DFT results

- amorphous Ga-Zn mixed oxide with a molar Ga-to-Zn ratio of 1:5, Zn atom (neighbours O at 1.91, 1.92 and 1.97 Å; nearest metal Ga at 2.76 Å; 1.77 Å from the defect) at an O vacancy (charge +1; the missing O was bonded to 2 Ga and 1 Zn; nearest metals Ga at 1.6 Å, Zn at 1.8 Å, Ga at 2.1 Å, Zn at 3.4 Å and Zn at 3.4 Å): HSE06 on r²SCAN geometries (remark: not checked against measurements; a learned potential made the glass; the isotropic part lacks core polarization; this form is never the stable one in HSE06) isotropic ⁶⁷Zn hyperfine coupling constant 61.6 MHz, zinc-67 principal hyperfine parameter A of smallest magnitude 48.4 MHz, intermediate-magnitude principal component of the zinc-67 hyperfine interaction 54.8 MHz, principal ⁶⁷Zn HFCC (largest in magnitude) 81.5 MHz
- non-crystalline InGaZnO4, Zn atom (neighbours O at 1.87, 1.99 and 2.07 Å; H at 1.72 Å; nearest metal Ga at 2.95 Å; 1.72 Å from the defect) at an O vacancy holding one H (charge 0; as H on metal; the missing O was bonded to 1 Ga and 2 Zn; nearest metals Ga at 1.7 Å, Zn at 2.1 Å, In at 2.6 Å, Zn at 3.0 Å and Zn at 3.4 Å): LAK on r²SCAN geometries (remark: not checked against measurements; a learned potential made the glass; the isotropic part lacks core polarization; this form is never the stable one in HSE06) isotropic ⁶⁷Zn hyperfine coupling constant 16.9 MHz, zinc-67 principal hyperfine parameter A of smallest magnitude 15.7 MHz, intermediate-magnitude principal component of the zinc-67 hyperfine interaction 15.8 MHz, principal ⁶⁷Zn HFCC (largest in magnitude) 19.3 MHz
- amorphous In-Zn oxide (In:Zn = 1:1), metal with the most spin at interstitial H (charge 0; with a neutral H atom or a hole on O): r2SCAN meta-GGA (remark: a learned potential made the glass; the isotropic part lacks core polarization; such forms are almost never the stable ones; most sites ionize in HSE06) isotropic ⁶⁷Zn hyperfine coupling (mean over 10 sites where that is Zn) -41.0 MHz, isotropic ⁶⁷Zn hyperfine coupling (lowest of 10 sites where that is Zn) -65.0 MHz, isotropic ⁶⁷Zn hyperfine coupling (highest of 10 sites where that is Zn) -26.0 MHz, scatter (1σ) of the isotropic ⁶⁷Zn hyperfine coupling (over 10 sites where that is Zn) 14 MHz
- amorphous Ga-Zn oxide (Ga:Zn = 1:2), Zn atom (neighbours O at 1.89, 1.94, 1.95 and 1.96 Å; nearest metal Ga at 3.06 Å; 3.94 Å from the defect) at an O vacancy holding one H (charge 0; as H on metal; the missing O was bonded to 3 Ga; nearest metals Ga at 1.7 Å, Ga at 1.9 Å, Ga at 2.1 Å, Zn at 2.6 Å and Zn at 3.4 Å): HSE06 on r²SCAN geometries (remark: not checked against measurements; a learned potential made the glass; it may ionize in a larger cell; the isotropic part lacks core polarization; this form is never the stable one in HSE06) isotropic ⁶⁷Zn hyperfine coupling constant 9.7 MHz, zinc-67 principal hyperfine parameter A of smallest magnitude 9.1 MHz, intermediate-magnitude principal component of the zinc-67 hyperfine interaction 9.2 MHz, principal ⁶⁷Zn HFCC (largest in magnitude) 10.9 MHz
- amorphous indium gallium zinc oxide with an atomic ratio of In:Ga:Zn = 3:1:2, Zn atom (neighbours O at 1.84, 1.93 and 1.95 Å; nearest metal Zn at 2.82 Å; 2.22 Å from the defect) at an O vacancy (charge +1; the missing O was bonded to 1 In, 1 Ga and 2 Zn; nearest metals In at 1.8 Å, Zn at 2.2 Å, Zn at 2.6 Å, Ga at 3.0 Å and Ga at 3.6 Å): HSE06 on r²SCAN geometries (remark: not checked against measurements; a learned potential made the glass; the isotropic part lacks core polarization; this form is never the stable one in HSE06) isotropic ⁶⁷Zn hyperfine coupling constant 19.2 MHz, zinc-67 principal hyperfine parameter A of smallest magnitude 15.1 MHz, intermediate-magnitude principal component of the zinc-67 hyperfine interaction 17.1 MHz, principal ⁶⁷Zn HFCC (largest in magnitude) 25.5 MHz
- amorphous In-Zn oxide (In:Zn = 1:5), metal with the most spin at an O vacancy (charge +1): r2SCAN meta-GGA (remark: not checked against measurements; a learned potential made the glass; the isotropic part lacks core polarization; such forms are almost never the stable ones; most sites may ionize in a larger cell) isotropic ⁶⁷Zn hyperfine coupling (mean over 6 sites where that is Zn) 202 MHz, isotropic ⁶⁷Zn hyperfine coupling (lowest of 6 sites where that is Zn) 108 MHz, isotropic ⁶⁷Zn hyperfine coupling (highest of 6 sites where that is Zn) 321 MHz, scatter (1σ) of the isotropic ⁶⁷Zn hyperfine coupling (over 6 sites where that is Zn) 90 MHz
- amorphous indium gallium zinc oxide with an atomic ratio of In:Ga:Zn = 1:2:1, Zn atom (neighbours O at 1.94, 1.97, 2.00, 2.17 and 2.35 Å; nearest metal Zn at 2.89 Å; 2.35 Å from the defect) at interstitial H (charge 0; as unbonded H; nearest metals Zn at 2.3 Å, Ga at 2.5 Å, Zn at 2.7 Å, Ga at 2.7 Å and In at 2.7 Å): LAK on r²SCAN geometries (remark: a learned potential made the glass; the isotropic part lacks core polarization; this form is never the stable one in HSE06) isotropic ⁶⁷Zn hyperfine coupling constant -18.5 MHz, zinc-67 principal hyperfine parameter A of smallest magnitude -17.8 MHz, intermediate-magnitude principal component of the zinc-67 hyperfine interaction -18.3 MHz, principal ⁶⁷Zn HFCC (largest in magnitude) -19.3 MHz
- amorphous Ga-Zn mixed oxide with a molar Ga-to-Zn ratio of 2:1, Zn atom (neighbours O at 1.94, 1.99, 2.02 and 2.02 Å; nearest metal Zn at 2.89 Å; 4.64 Å from the defect) at an O vacancy (charge +1; the missing O was bonded to 2 Ga and 1 Zn; nearest metals Ga at 1.5 Å, Zn at 2.3 Å, Ga at 2.4 Å, Ga at 3.0 Å and Ga at 3.1 Å): r2SCAN meta-GGA (remark: not checked against measurements; a learned potential made the glass; the isotropic part lacks core polarization; this form is never the stable one in HSE06) isotropic ⁶⁷Zn hyperfine coupling constant 12.6 MHz, zinc-67 principal hyperfine parameter A of smallest magnitude 11.8 MHz, intermediate-magnitude principal component of the zinc-67 hyperfine interaction 12.4 MHz, principal ⁶⁷Zn HFCC (largest in magnitude) 13.6 MHz